## rock salt ScN (Fm-3m, #225), Zr_Sc center, 1 of 16 replaced
PBEsol results
lattice constant a: 4.476 Å
mean distance from the doped site to its 6 nearest neighbours: 2.224 Å
change in volume per atom: 0.253 %

## β-GaS, two-dimensional crystal, 4-layer-thick film
PBE+D3(BJ) results
electron affinity: 4.00 eV

## InGaPAs(11-20) (P3m1, #156), 4.1 Å thick film
PBE results
electron affinity: 3.65 eV

## TlGaTe2 (I4/mcm), (100) surface, 12.5 Å film
PBEsol results
surface energy: 0.20 J/m²

## Ni2CuSn (Ama2), (100) surface, 4.2 Å film
PBE results
work function: 4.39 eV

## Ge2Si (Pm, #6), As_Ge center (site 7 of 8), 1 of 16 replaced
PBEsol results
theoretical widest gap near the Fermi level: 0.202 eV
theoretical gap between filled and empty levels: 0.000 eV

## LuAgSe2 (P2_12_12_1, #19)
HSE06@PBE results
theoretical smallest direct gap: 2.195 eV

## Cu2Sb (P4/nmm), (001) surface, 6.2 Å film
PBE results
work function: 4.77 eV

## ordered Sn0.5Si0.5O2(100) (P-42_1m, #113), 8.9 Å thick film
r²SCAN+D3(BJ)-ATM results
electron affinity: 5.44 eV

## Ru2Rh(001) (C2/m, #12), 18.4 Å thick film
PBEsol results
surface energy: 2.83 J/m²

## Hg2ZnTe3 (C2, #5), Cd_Hg center, 1 of 8 replaced
r²SCAN+SOC results
remark: doubtful: it includes the strain energy of another functional's geometry
substitution energy: -0.42 eV

## Al2AsBi(11-20) (P3m1, #156), 6.4 Å thick film
LAK results
electron affinity: 4.28 eV